HSE06 gives La on Hf's site next to interstitial Cu in monoclinic HfO2 (P21/c) (charge +1, spin 1/2, about C1 symmetry, nucleus: Hf with 7 O at 2.05 to 2.23 Å and 1 Cu at 2.56 Å, 2.56 Å from the atom with the most spin) (remark: hardly checked against measurements for such a metal; the isotropic part lacks core polarization) a principal ¹⁷⁷Hf hyperfine value (smallest in size) of -5.06 MHz, a principal ¹⁷⁷Hf hyperfine value (middle in size) of -5.41 MHz and a principal ¹⁷⁷Hf hyperfine value (largest in size) of -6.08 MHz.

r²SCAN on r²SCAN+rVV10 geometries predicts that intact adsorbed POCl3 on pristine Cu(111) (adsorption density 1.14 nm⁻²) (remark: at best metastable, as a reacted form is lower) has a work function with the adsorbate of 3.70 eV.